Computed values

SnPbGe$_{10}$S$_2$Se$_{10}$ (space group Cm)
functional: SCAN+rVV10
energy relative to the composition-weighted average of SnGe$_5$SSe$_5$ and PbGe$_5$SSe$_5$ in their Pm forms: 0.298 meV atom⁻¹